Relaxed structures from a DFT study of the aqueous equilibrium [Cu(NO3)2(H2O)4] + NO3⁻ ⇌ [Cu(NO3)3(H2O)3]⁻ + H2O; ligand, in any protonation state: nitrate

They can include metastable forms and fragments. Learned potentials proposed many of the starting structures.

A dissolved species (1 Cu, 2 H, 3 N and 10 O atoms, charge -1, doublet), relaxed in B3LYP-D4 in a continuum of water:
16
pbc="F F F"
Cu -0.18 0.085 0.024
O 0.552 1.067 -1.555
N 1.032 0.172 -2.351
O 1.542 0.528 -3.406
O 0.947 -1.015 -1.994
O 1.655 -1.252 2.283
N 2.209 -0.268 1.766
O 1.584 0.439 0.89
O 3.351 0.069 2.06
O -1.963 -0.034 -0.88
N -2.584 1.07 -0.63
O -3.697 1.244 -1.109
O -2.009 1.9 0.092
O -0.89 -0.963 1.539
H -0.096 -1.33 1.996
H -1.453 -1.711 1.274

A dissolved species (1 Cu, 6 H, 3 N and 12 O atoms, charge -1, doublet), relaxed in B3LYP-D4 in a continuum of water:
22
pbc="F F F"
Cu 0.159 0.071 -0.222
O -0.983 1.619 0.379
N -0.637 2.507 1.239
O -1.51 3.267 1.66
O 0.541 2.584 1.614
O 0.127 -0.545 1.707
N 1.046 -1.207 2.305
O 1.958 -1.738 1.647
O 0.989 -1.298 3.53
O -1.935 -1.138 -0.474
N -2.783 -1.029 -1.392
O -3.852 -1.654 -1.333
O -2.547 -0.281 -2.379
O 2.221 1.05 -0.021
O 1.073 -1.6 -0.911
O -0.099 0.739 -2.107
H 0.423 -2.279 -1.158
H 1.945 1.708 0.647
H 0.514 0.305 -2.722
H 1.534 -1.94 -0.11
H -1.008 0.406 -2.348
H 2.825 0.452 0.447

A dissolved species (1 Cu, 4 H, 3 N and 11 O atoms, charge -1, doublet), relaxed in B3LYP-D4 in a continuum of water:
19
pbc="F F F"
Cu -0.275 -0.329 -0.323
O 1.685 -0.798 -0.372
N 2.652 -0.03 -0.727
O 2.416 1.016 -1.354
O 3.794 -0.371 -0.431
O -2.265 -0.15 -0.342
N -2.802 -1.093 -1.042
O -2.055 -1.941 -1.549
O -4.023 -1.103 -1.17
O 0.077 1.494 1.035
N 0.656 1.456 2.154
O 1.095 2.498 2.657
O 0.784 0.359 2.756
O -0.333 -1.554 1.26
O -0.175 0.716 -2.014
H 0.738 1.088 -2.017
H 0.059 -0.973 1.969
H -1.24 -1.752 1.546
H -0.79 1.468 -2.037

A dissolved species (1 Cu, 3 N and 9 O atoms, charge -1, doublet), relaxed in B3LYP-D4 in a continuum of water:
13
pbc="F F F"
Cu -0.153 0.1 0.119
O 0.216 0.034 -1.82
N 1.006 1.027 -2.077
O 1.331 1.754 -1.126
O 1.388 1.195 -3.226
O -0.283 -2.433 0.335
N 0.907 -2.27 0.65
O 1.354 -1.054 0.663
O 1.666 -3.181 0.943
O -0.945 0.562 1.947
N -1.893 1.23 1.411
O -1.844 1.249 0.134
O -2.75 1.787 2.046

A dissolved species (1 Cu, 6 H, 3 N and 12 O atoms, charge -1, doublet), relaxed in B3LYP-D4 in a continuum of water:
22
pbc="F F F"
Cu 0.096 0.189 -0.022
O -0.83 1.623 1.06
N -0.612 2.886 1.025
O -1.426 3.628 1.57
O 0.403 3.326 0.457
O 0.522 -0.886 2.115
N 0.951 -2.048 2.313
O 1.375 -2.735 1.344
O 0.961 -2.524 3.458
O -1.73 -0.704 0.06
N -2.239 -1.465 -0.836
O -3.397 -1.851 -0.677
O -1.565 -1.79 -1.829
O 1.892 1.107 0.111
O 0.99 -1.364 -0.913
O -0.454 1.206 -2.017
H 0.271 -1.781 -1.432
H 2.426 0.989 -0.692
H 0.318 1.581 -2.469
H 1.185 -1.982 -0.156
H -0.795 0.532 -2.627
H 1.659 2.062 0.158

A dissolved species (1 Cu, 4 H, 3 N and 11 O atoms, charge -1, doublet), relaxed in B3LYP-D4 in a continuum of water:
19
pbc="F F F"
Cu 0.054 0.152 -0.281
O 1.972 0.738 0.026
N 2.758 0.231 0.907
O 3.832 0.795 1.112
O 2.421 -0.796 1.517
O 0.333 1.385 -2.647
N -0.091 2.311 -1.942
O -0.342 2.063 -0.701
O -0.284 3.448 -2.364
O -1.828 -0.239 -0.941
N -2.581 -1.212 -0.574
O -2.11 -2.142 0.102
O -3.762 -1.186 -0.914
O 0.548 -1.771 -0.235
O -0.542 0.396 1.878
H -1.388 -0.036 2.077
H 1.187 -1.857 0.503
H -0.28 -2.233 0.024
H 0.104 -0.048 2.452

A dissolved species (1 Cu, 2 H, 3 N and 10 O atoms, charge -1, doublet), relaxed in B3LYP-D4 in a continuum of water:
16
pbc="F F F"
Cu -0.271 0.021 -0.101
O 0.474 0.383 1.701
N 1.766 0.446 1.703
O 2.367 0.206 0.651
O 2.328 0.738 2.755
O -1.125 -1.636 0.57
N -0.354 -2.672 0.51
O 0.768 -2.54 0.009
O -0.78 -3.735 0.952
O -1.715 2.14 0.048
N -0.711 2.63 -0.493
O 0.276 1.837 -0.748
O -0.611 3.814 -0.791
O -0.952 -0.369 -1.942
H -0.437 0.047 -2.655
H -1.022 -1.312 -2.169

A dissolved species with 12 outer waters (1 Cu, 28 H, 3 N and 23 O atoms, charge -1, doublet), relaxed in B3LYP-D4 in a continuum of water:
55
pbc="F F F"
Cu -0.36 -1.003 -1.063
O 1.587 -0.864 -1.678
N 2.484 -0.738 -0.774
O 3.66 -0.599 -1.132
O 2.147 -0.75 0.413
O -0.701 -0.693 -3.8
N -0.921 0.433 -3.358
O -0.725 0.658 -2.097
O -1.324 1.37 -4.049
O -2.394 -1.344 -1.392
N -3.125 -2.359 -1.172
O -2.615 -3.445 -0.842
O -4.35 -2.234 -1.3
O -0.062 -2.772 -0.236
O -0.722 0.032 0.834
H -1.668 0.32 0.951
H 0.011 -2.665 0.755
H -0.909 -3.253 -0.389
H -0.543 -0.627 1.54
O 0.045 -2.187 2.365
H 0.973 -2.154 2.709
H -0.47 -2.701 3.005
O 3.36 1.954 2.491
H 2.533 2.009 1.951
H 3.992 1.404 1.97
O 1.458 2.515 -1.629
H 2.274 2.059 -1.887
H 0.745 1.888 -1.857
O 5.22 0.376 1.128
H 5.376 -0.395 1.721
H 4.745 0.006 0.359
O 2.691 0.345 4.554
H 2.919 0.995 3.833
H 1.803 0.596 4.851
O 2.713 -1.848 2.95
H 2.667 -1.07 3.566
H 2.741 -1.45 2.059
O -4.883 0.642 -0.978
H -4.746 -0.286 -1.244
H -4.495 1.19 -1.704
O -3.256 0.823 1.194
H -3.848 0.796 0.395
H -3.311 1.732 1.522
O 0.996 2.236 1.109
H 0.408 1.448 1.075
H 1.219 2.399 0.165
O -5.621 2.104 -5.082
H -6.492 1.782 -4.799
H -5.806 2.957 -5.506
O 5.518 -1.771 2.899
H 4.556 -1.962 2.981
H 5.899 -2.568 2.5
O -3.892 2.316 -2.918
H -4.491 2.258 -3.698
H -3.009 2.093 -3.262

A dissolved species with 12 outer waters (1 Cu, 28 H, 3 N and 23 O atoms, charge -1, doublet), relaxed in B3LYP-D4 in a continuum of water:
55
pbc="F F F"
Cu 0.015 -0.923 -0.429
O 1.681 -0.085 0.447
N 2.321 -0.578 1.445
O 2.843 0.189 2.243
O 2.406 -1.816 1.57
O 0.627 0.197 -2.808
N 0.021 1.123 -2.251
O -0.405 0.929 -1.048
O -0.196 2.207 -2.781
O -1.556 -1.548 -1.564
N -2.265 -2.591 -1.309
O -1.921 -3.356 -0.394
O -3.269 -2.784 -1.988
O 0.793 -2.746 -0.36
O -0.988 -0.821 1.509
H -1.988 -0.862 1.507
H 1.443 -2.721 0.381
H 0.076 -3.363 -0.115
H -0.679 -1.549 2.101
O -1.836 2.803 0.546
H -1.456 2.464 1.39
H -1.303 2.344 -0.13
O -0.58 1.603 2.717
H -0.686 0.697 2.335
H -1.065 1.58 3.555
O 4.931 0.211 -0.351
H 4.434 0.376 -1.194
H 5.831 -0.015 -0.63
O -4.428 -3.44 1.093
H -5.155 -3.6 0.472
H -3.626 -3.698 0.603
O 2.041 2.82 0.336
H 1.764 1.886 0.369
H 2.979 2.795 0.645
O -3.641 -0.79 1.569
H -4.024 -1.654 1.305
H -3.888 -0.125 0.879
O 0.082 -2.747 3.128
H -0.181 -3.648 2.881
H 0.992 -2.655 2.795
O 2.624 3.331 -2.277
H 1.787 3.34 -2.767
H 2.352 3.193 -1.332
O -4.075 1.275 -0.18
H -3.817 1.016 -1.094
H -3.336 1.853 0.125
O 3.554 0.763 -2.637
H 2.716 0.275 -2.697
H 3.264 1.706 -2.551
O -3.194 0.498 -2.718
H -2.623 -0.247 -2.445
H -3.876 0.094 -3.276
O 4.728 2.612 0.959
H 4.865 1.732 0.524
H 4.885 2.451 1.901

A dissolved species with 12 outer waters (1 Cu, 26 H, 3 N and 22 O atoms, charge -1, doublet), relaxed in B3LYP-D4 in a continuum of water:
52
pbc="F F F"
Cu -1.82 -0.454 -0.1
O -1.994 -0.003 1.839
N -0.886 0.501 2.238
O 0.042 0.611 1.419
O -0.786 0.85 3.413
O -1.91 -2.409 0.213
N -1.164 -2.985 1.095
O -0.312 -2.317 1.686
O -1.334 -4.186 1.292
O -4.209 0.832 -0.421
N -3.396 1.748 -0.56
O -2.145 1.49 -0.496
O -3.734 2.924 -0.762
O -1.516 -0.748 -1.993
H -0.982 0.024 -2.363
H -0.963 -1.556 -2.219
O 1.602 -0.014 4.749
H 2.375 0.507 4.484
H 0.85 0.406 4.289
O 1.854 -2.53 3.605
H 1.721 -1.655 4.043
H 1.094 -2.621 3.001
O 1.448 -3.931 -0.736
H 1.015 -4.432 -0.029
H 1.637 -3.04 -0.354
O -6.58 3.4 -0.924
H -6.655 4.343 -1.131
H -5.618 3.238 -0.868
O -1.338 4.597 -0.728
H -2.169 4.084 -0.796
H -1.314 5.14 -1.53
O 0.658 2.695 -0.627
H -0.031 3.403 -0.655
H 0.392 2.105 0.099
O 0.145 -2.638 -2.802
H 0.876 -1.996 -2.929
H 0.481 -3.222 -2.082
O 3.201 1.998 -1.631
H 2.358 2.337 -1.265
H 2.948 1.149 -2.038
O 3.868 -1.808 1.9
H 3.195 -2.094 2.572
H 4.294 -1.027 2.286
O 2.024 -1.33 -0.018
H 1.277 -0.905 0.436
H 2.742 -1.409 0.661
O 2.233 -0.651 -2.627
H 3.05 -0.99 -3.021
H 2.258 -0.905 -1.669
O 0.079 1.152 -2.886
H 0.881 0.593 -2.953
H 0.259 1.73 -2.106

A dissolved species with 12 outer waters (1 Cu, 26 H, 3 N and 22 O atoms, charge -1, doublet), relaxed in B3LYP-D4 in a continuum of water:
52
pbc="F F F"
Cu 0.924 -0.636 0.644
O 2.618 -0.443 1.704
N 3.571 -0.37 0.844
O 3.293 -0.625 -0.342
O 4.695 -0.055 1.216
O 0.402 -2.271 1.617
N 0.846 -3.4 1.188
O 1.648 -3.419 0.254
O 0.435 -4.421 1.748
O -0.171 1.538 1.786
N 0.387 2.027 0.802
O 1.12 1.281 0.066
O 0.265 3.22 0.482
O -0.578 -0.808 -0.582
H -0.477 -0.292 -1.447
H -0.862 -1.751 -0.797
O -3.45 -3.011 0.813
H -3.023 -3.329 1.644
H -3.398 -2.032 0.882
O 0.898 3.025 -2.336
H 0.77 3.81 -2.89
H 0.705 3.306 -1.42
O -3.962 2.187 0.785
H -4.227 2.37 -0.129
H -3.342 2.921 1.022
O 3.171 1.379 -2.422
H 2.426 2.02 -2.367
H 3.038 0.776 -1.667
O -1.905 -0.921 3.523
H -0.983 -0.627 3.565
H -2.22 -0.631 2.63
O 1.91 -0.37 -4.195
H 2.475 0.219 -3.642
H 2.185 -1.27 -3.962
O -2.069 -3.673 3.147
H -1.944 -2.715 3.352
H -1.211 -3.958 2.78
O -2.222 4.185 1.535
H -2.425 5.04 1.125
H -1.332 3.951 1.203
O -0.335 0.529 -2.82
H 0.393 0.117 -3.344
H -0.005 1.438 -2.644
O 5.457 2.158 -0.861
H 5.38 1.462 -0.187
H 4.703 1.985 -1.463
O -2.831 -0.291 1.025
H -2.056 -0.321 0.427
H -3.232 0.607 0.917
O -1.435 -3.259 -0.98
H -1.8 -3.413 -1.864
H -2.22 -3.244 -0.366

A dissolved species with 12 outer waters (1 Cu, 30 H, 3 N and 24 O atoms, charge -1, doublet), relaxed in B3LYP-D4 in a continuum of water:
58
pbc="F F F"
Cu 0.007 -0.057 -0.795
O 1.928 0.657 -0.688
N 2.919 0.08 -1.251
O 4.012 0.666 -1.233
O 2.776 -1.019 -1.796
O 0.486 2.889 1.083
N 0.52 1.838 1.767
O -0.27 0.904 1.488
O 1.318 1.715 2.714
O -1.989 -0.561 -0.675
N -2.484 -1.672 -1.049
O -3.525 -2.064 -0.493
O -1.946 -2.334 -1.945
O 0.506 -1.701 0.145
O -0.519 1.802 -1.335
O 0.147 -0.765 -2.952
H 0.618 -2.513 -0.431
H -0.127 -1.916 0.888
H 0.038 2.139 -2.11
H -0.27 2.373 -0.574
H 1.023 -1.187 -2.961
H -0.5 -1.493 -2.877
O -3.31 2.225 -1.253
H -3.476 3.153 -1.477
H -2.349 2.096 -1.408
O 0.93 -3.833 -1.364
H 0.756 -3.605 -2.29
H 0.264 -4.534 -1.139
O 3.346 3.363 -2.09
H 3.135 3.792 -1.227
H 3.718 2.499 -1.83
O 1.011 2.648 -3.28
H 1.862 2.95 -2.863
H 0.672 3.415 -3.764
O -3.506 -0.889 2.145
H -3.402 0.072 1.941
H -3.675 -1.291 1.271
O -1.04 -2.137 2.278
H -0.432 -1.731 2.941
H -1.869 -1.598 2.294
O 2.796 4.331 0.435
H 1.953 3.926 0.734
H 2.732 5.271 0.664
O 4.126 2.409 2.042
H 3.841 3.153 1.471
H 3.278 2.055 2.362
O -2.998 1.759 1.496
H -3.221 1.946 0.555
H -2.043 1.557 1.466
O -2.419 -4.317 1.185
H -1.85 -3.67 1.654
H -3.007 -3.76 0.645
O 0.837 -0.914 3.911
H 0.601 -0.757 4.838
H 0.997 -0.022 3.539
O -0.922 -5.675 -0.647
H -0.543 -6.451 -0.207
H -1.46 -5.217 0.049

A dissolved species with 12 outer waters (1 Cu, 30 H, 3 N and 24 O atoms, charge -1, doublet), relaxed in B3LYP-D4 in a continuum of water:
58
pbc="F F F"
Cu 0.26 -0.354 1.318
O 1.936 0.647 -0.087
N 1.927 0.495 -1.325
O 2.145 1.471 -2.077
O 1.698 -0.633 -1.825
O 0.793 2.791 2.05
N 1.502 1.973 2.668
O 1.1 0.771 2.812
O 2.583 2.294 3.163
O -1.135 -1.321 2.986
N -1.583 -2.445 2.655
O -2.816 -2.586 2.475
O -0.805 -3.405 2.495
O 1.534 -1.801 1.89
O -1.05 1.075 0.957
O -0.349 -1.528 -0.166
H 2.083 -2.152 1.114
H 0.979 -2.545 2.204
H -1.297 1.287 -0.006
H -0.64 1.892 1.318
H 0.308 -1.418 -0.885
H -1.257 -1.443 -0.598
O 1.008 0.626 -4.58
H 0.897 1.387 -5.171
H 1.491 0.977 -3.804
O -0.847 4.318 -1.682
H 0.061 4.208 -1.299
H -0.703 4.617 -2.592
O 3.841 -0.518 3.068
H 3.601 0.415 3.21
H 2.994 -0.944 2.823
O -3.493 -3.819 0.002
H -3.297 -3.505 0.91
H -4.449 -3.98 -0.004
O -1.835 1.794 -1.399
H -1.638 1.236 -2.196
H -1.499 2.707 -1.582
O -1.499 0.118 -3.487
H -0.588 0.16 -3.858
H -1.585 -0.722 -3.003
O -4.248 0.538 -0.789
H -4.153 0.414 0.184
H -3.519 1.156 -1.017
O -3.621 0.204 1.893
H -3.481 -0.734 2.127
H -2.717 0.536 1.716
O -2.632 -1.611 -1.411
H -3.269 -0.879 -1.218
H -3.014 -2.414 -0.983
O 5.132 -0.991 0.693
H 4.751 -0.769 1.58
H 5.969 -1.441 0.88
O 1.614 3.855 -0.569
H 1.891 3.053 -1.058
H 1.427 3.536 0.333
O 3.03 -2.542 -0.126
H 3.853 -2.039 0.103
H 2.609 -2.01 -0.829
